Calculated properties

When a substitutional Te impurity at the Bi site (site 1 of 2) in tetragonal KNaMg<sub>2</sub>Bi<sub>2</sub> (P4mm, tetragonal) (1 in every 8 substituted) is calculated with BLYP (remark: doubtful: it includes the strain energy of another functional's geometry), the substitution energy E<sub>sub</sub> is -0.4 eV.

When a substitutional Te impurity at the As site (site 1 of 3) in monoclinic In<sub>2</sub>Ga<sub>4</sub>As<sub>5</sub>Sb (C2, monoclinic) (1 in every 10 substituted) is calculated with DFT (r2SCAN) (remark: doubtful), the substitution energy E<sub>sub</sub> is 0.7 eV.